- LaPO4 (P21/c, No. 14): DFT-r2SCAN E(VB) − E(VB−1) 0.05 eV
- WNi4P16 (C2/c): DFT-r2SCAN mean Bader charge on tungsten atoms 1.12 e, mean Bader charge on nickel atoms 0.22 e, mean Bader charge on phosphorus atoms -0.13 e
- YZrN2 (P4/mmm): DFT-r2SCAN bulk modulus 214 GPa
- HgH2S (C2/m, No. 12): r²SCAN+rVV10 S-site Vzz -22.0 ×10²¹ V/m², asymmetry parameter of the electric field gradient at S 0.63, magnitude of e²qQ/h at the S site 37.0 MHz, frequency of the uppermost S NQR line 19.7 MHz
- Na3SiS3 (P21/c, No. 14): DFT-r2SCAN computed direct gap Eg^dir 3.70 eV
- SrTcO3 (Pm-3m, No. 221): DFT-r2SCAN nearest-neighbour Tc–O distance 1.98 angstrom, nearest-neighbour Sr–O distance 2.80 angstrom
- Y3SbO3 (C2/m, No. 12): r²SCAN shifted to the HSE06 gap long-wavelength limit of the optical refractive index n∞ 2.80, electronic contribution to the dielectric constant 7.84, index of refraction at 589 nm 2.96, Δn (long-wavelength limit) 0.547, Δn at 589 nm 0.335, direct optical absorption onset E_onset at 1 μm⁻¹ 1.66 eV
- MgV3O8 (P21/c, No. 14): r²SCAN+U bulk-to-shear modulus ratio 2.26, longitudinal sound velocity 6.96 km/s, vt 3.67 km/s, average sound speed v_avg 4.10 km/s, characteristic Debye temperature Θ 528 K, minimum lattice thermal conductivity 1.5 W/(m·K)